Computed values

At the r²SCAN+rVV10 level, a surface O atom (bonded to Si, and to Zr of the adsorbate; 0.4 Å below the adsorbate-free surface's top heavy atom) beside the adsorbed product of the step O-Zr(NMe2)3* + H → O-Zr(NMe2)2(NMeCH2)* + H2 (earlier: Zr(NMe2)4 binds at O-H and loses NMe2 as HNMe2) on α-cristobalite SiO2(101) slab with single (Q3) silanols at a coverage of 4.9 nm⁻² (θ = 0.61 nm⁻²) (remark: the product may have lower forms) shows a bond length O-Si of 1.59 Å and a bond length O-Zr (to the adsorbate) of 2.01 Å.